Q: What does vdW-DF-cx give for cubic InZn3Pt4Mg4 (P-43m) (remark: doubtful: it includes the strain energy of another functional's geometry)?
A: The energy of mixing from MgPtIn and MgPtZn in the F-43m structure is 18.05 meV/atom.